When the (01-15) surface of Li12Ge2S5 [R-3m] is calculated with DFT-r2SCAN, the surface energy γ is 0.47 J/m^2.
We ran DFT-HSE06 on LaInN2 [Pmc21] and found that its theoretical minimum vertical gap between the valence and conduction bands is 2.16 eV and its crystal density is 6.37 g/cc.